formula, space group, system, theory, remark, result
scandium platinum silicide (ScPt2Si2), "C2/m, monoclinic", -, SOGGA11, -, density of states within about 0.2 eV of the Fermi level 0.337 states/eV per atom
Ta-Pd compound Ta3Pd2, "I4/mmm, tetragonal", -1% isotropic strain within the (001) plane, r2SCAN-L, -, "density of states within about 0.2 eV of the Fermi level 0.695 states/eV per atom; mean in-plane stress, positive in tension -2.539 GPa"
SnZnAsSb, "R3m, rhombohedral", -, TM, -, density of states within about 0.2 eV of the Fermi level 0.032 states/eV per atom
ZrTi2B6, R-3m, on the lattice of Ti2GaB6, PBEsol, -, density of states within about 0.2 eV of the Fermi level 0.130 states/eV per atom
cobalt silicide (Co3Si), "P63/mmc, hexagonal", +3% isotropic strain within the (10-10) plane, LDA, -, "density of states within about 0.2 eV of the Fermi level 1.237 states/eV per atom; energy relative to the unstrained cell 28.18 meV/atom; mean in-plane stress, positive in tension 14.76 GPa"
Ru-Co-Ni-Al compound RuCoNiAl3, "P4mm, tetragonal", +1% isotropic strain within the (110) plane, WC, -, density of states within about 0.2 eV of the Fermi level 0.398 states/eV per atom
Ta-Rh-Fe compound TaRhFe, "P63/mmc, hexagonal", -, LDA, -, density of states within about 0.2 eV of the Fermi level 0.692 states/eV per atom
B2 ruthenium monosilicide, -, uniaxially strained by -2.4% along [111], r2SCAN, -, "density of states within about 0.2 eV of the Fermi level 0.093 states/eV per atom; energy relative to the unstrained cell 5.695 meV/atom; uniaxial stress, positive in tension -6.358 GPa"
B19 PdTi, -, -1.2% isotropic strain within the (100) plane, r2SCAN, -, "density of states within about 0.2 eV of the Fermi level 1.047 states/eV per atom; mean Fermi velocity 3.375 10⁵ m/s; energy relative to the unstrained cell 3.056 meV/atom; mean in-plane stress, positive in tension -2.553 GPa"
Nb3CN2, "Amm2, orthorhombic", -, PBEsol, -, "density of states within about 0.2 eV of the Fermi level 0.260 states/eV per atom; shear modulus (Hill average) 161.6 GPa; Young's modulus (Hill average) 409.2 GPa; Drude plasma energy (mean over directions) 3.498 eV; resistivity times mean free path, ρλ (mean over directions) 19.85 10⁻¹⁶ Ω m²; Poisson's ratio (Hill average) 0.266"
Mg-Ti-Cu-Zn compound MgTiCuZn, "F-43m, cubic", at a pressure of 5 GPa, LDA, -, density of states within about 0.2 eV of the Fermi level 0.506 states/eV per atom; mean Fermi velocity 4.258 10⁵ m/s
Sb2GaN2As, "P3m1, trigonal", at the lattice parameters of In2GaN2As, r2SCAN, -, density of states within about 0.2 eV of the Fermi level 0.348 states/eV per atom
Sb2Ga2AlN5, "R3m, rhombohedral", -, r2SCAN+rVV10, -, density of states within about 0.2 eV of the Fermi level 0.501 states/eV per atom
SrMgSi3, I-4m2, on the lattice of SrMgAl3, rSCAN, -, density of states within about 0.2 eV of the Fermi level 0.264 states/eV per atom
Sc-Sn compound Sc2Sn, "I4/mmm, tetragonal", -, HISS, -, density of states within about 0.2 eV of the Fermi level 1.154 states/eV per atom; mean Fermi velocity 3.039 10⁵ m/s
SnZr4C2As, "P-6m2, hexagonal", -, HSE06, "doubtful: the average over energy may be far from the value at the Fermi level itself, and can even change the other way", density of states within about 0.2 eV of the Fermi level 0.230 states/eV per atom
Zr-Ti-Cu compound Zr2TiCu, "P4/mmm, tetragonal", "+3% biaxial strain parallel to (100), zero out-of-plane strain", TASK, -, density of states within about 0.2 eV of the Fermi level 0.716 states/eV per atom; mean Fermi velocity 2.806 10⁵ m/s
Sc3Ru2Cu, P4/mmm, on the lattice of Ti3Ru2Cu, HSE06, -, density of states within about 0.2 eV of the Fermi level 0.464 states/eV per atom
CoCu2Al, Pmmm, -, r2SCAN, -, "density of states within about 0.2 eV of the Fermi level 0.513 states/eV per atom; mean Fermi velocity 3.428 10⁵ m/s; Drude plasma energy (mean over directions) 4.442 eV; resistivity times mean free path, ρλ (mean over directions) 12.10 10⁻¹⁶ Ω m²"
ordered Ta0.5Nb0.5W, "F-43m, cubic", at the lattice parameters of TaW2Mo, LDA, -, density of states within about 0.2 eV of the Fermi level 0.590 states/eV per atom
Ru-Pt compound Ru5Pt, "P-62m, hexagonal", -, PBEsol, -, density of states within about 0.2 eV of the Fermi level 0.868 states/eV per atom; shear modulus (Hill average) 182.4 GPa; Young's modulus (Hill average) 464.2 GPa; elastic constant C11 604.5 GPa; elastic constant C12 208.7 GPa; elastic constant C13 187.5 GPa
NiAg2Si, I4/mmm, -, BLYP, -, density of states within about 0.2 eV of the Fermi level 0.492 states/eV per atom; mean Fermi velocity 5.958 10⁵ m/s
Cu2AsTe, "P-6m2, hexagonal", at the lattice parameters of Pd2AsTe, r2SCAN, -, "density of states within about 0.2 eV of the Fermi level 0.559 states/eV per atom; mean Fermi velocity 6.789 10⁵ m/s; Drude plasma energy (mean over directions) 6.839 eV; Drude plasma energy (in the basal plane) 6.231 eV; Drude plasma energy (along c) 7.915 eV; resistivity times mean free path, ρλ (mean over directions) 8.751 10⁻¹⁶ Ω m²"
gold indium palladium antimonide (Au2In2PdSb), "R3m, rhombohedral", -, PBEsol, -, density of states within about 0.2 eV of the Fermi level 0.422 states/eV per atom